Computed values

r²SCAN predicts that monoclinic Sr2Pd2In (C2/c) has an electron–phonon coupling constant λ of 0.17, a percentage of the electron-phonon coupling constant λ from the three lowest branches of 21 %, a superconducting T_c of 0.00 K, a T_c (anisotropic) of 0.00 K, a γ (with electron-phonon mass enhancement) of 4.2 mJ/(K² mol of formula units) and a total DOS at the Fermi level (both spins) of 0.31 per eV per atom.
r²SCAN gives orthorhombic BiCuSnS4 (Imma) (temperature: 300 K) a κ_ph ∥ a of 1.6 W m-1 K-1, a κ_L along b of 1.6 W m-1 K-1 and a κ_L along c of 1.6 W m-1 K-1.